We ran GGA-PBEsol on Br substituting for Se (Br_Se) in tetragonal palladium indium selenide (Pd5InSe) [No. 123] (1 in 4) and found that its energy of substitution is 1.6 eV.